Q: What does PET-OMat-S+D3(BJ) (machine-learned potential) give for BeCuGaSe3 (Cc, no. 9)?
A: The compression modulus is 72 GPa.

Q: What does LDA give for Sr2RhCdN (P4/mmm) (+1% uniaxial strain along [001])?
A: The cell volume per atom is 21.4 A^3/atom.

Task: estimate the PBEsol result for Fe2SnSi (P4/mmm).
Answer: aggregate shear-wave velocity VS 2.863 km/s and θD from the mean sound velocity 412.4 K

Q: What does HSE06 give for PdHgIn4 (P4/mmm, no. 123) (remark: doubtful: it includes the strain energy of another functional's geometry)?
A: The formation enthalpy is -0.27 eV per atom.

Task: estimate the PET-OMat-S (machine-learned potential) result for Rb2NaFeBr6 (Fm-3m, no. 225) (remark: not the ground state).
Answer: G_VRH 7.67 GPa, E_Hill 19.98 GPa, C11 29.92 GPa, C12 10.32 GPa, C44 6.51 GPa and VRH Poisson's ratio 0.302

Q: What does r2SCANh give for Mg2SiO4 (magnesium orthosilicate) (P-3m1, no. 164)?
A: The calculated smallest direct gap is 6.513 eV.
Experimentally, Mg2SiO4 (forsterite, olivine, Pnma) has a band gap of 8.8 eV (approximate).

Q: What does r2SCAN give for ordered Mo1.5W0.5TiC3 (P-3m1, no. 164)?
A: The average DOS within approximately ±0.4 eV of the Fermi level is 0.444 states/eV per atom.

Task: estimate the evGW0@r2SCAN result for Ag2ZnSiSSe3 (Cm, no. 8) (+2.4% biaxial (001) strain at constant perpendicular cell length).
Answer: calculated smallest direct gap 1.782 eV

Q: What does HSE06 give for Ga6AlBN4As4 (P1, no. 1) (under biaxial strain of -1.5% in the (001) plane)?
A: The calculated E_gap is 0.31 eV.

Task: estimate the PBEsol result for Au3NbSeTe3 (R3m, no. 160).
Answer: formation enthalpy -0.25 eV per atom

Task: estimate the MACE-MPA-0 (machine-learned potential) result for MnFe2Pt2Pd5 (P4/mmm, no. 123).
Answer: cell volume per atom 14.8 A^3/atom

Q: What does MACE-MPA-0 (machine-learned potential) give for Re3MoO12 (Pmmm)?
A: The G_VRH is 108.8 GPa, the E_Hill is 277.6 GPa, the VRH Poisson's ratio is 0.276, the aggregate compressional wave velocity VP is 7.429 km/s, the aggregate shear-wave velocity VS is 4.133 km/s and the θD from the mean sound velocity is 571.3 K.